formula  case  method  remark  average Hf polar off-centering along a [Å]  site-averaged Hf polar displacement δb [Å]  mean Hf polar displacement ⟨uc⟩ [Å]
SrHfO3 (perovskite, 8 f.u.) with 1 Bi-for-Sr and 1 Li-for-Sr substitutions  lowest-energy ordering sampled, stress-free Pm structure, pseudocubic axes labeled so that a ≤ b ≤ c  LDA  not checked against measurements; includes local shifts around the defects  0.048  0.037  0.000